Simulation summary

Q: What does rev-vdW-DF2 give for the reaction Mo(C6H6)(CO)3* → Mo(C6H6)(CO)2* + CO* on Mo(110) precovered with 11.4 O per nm² (1.75 nm² cell) (remark: the layer has a lower arrangement that the search missed; the layer rearranges into a higher form than its reference, and a lower one may exist)?
A: The TS Mo···C distance (bond cleavage) is 2.47 Å, the imaginary frequency of the transition state (magnitude, rigid slab) is 34 cm^-1, the Q_ads^TS (Bader, net) is -1.59 e and the change in forward activation energy on including zero-point energy is -0.02 eV.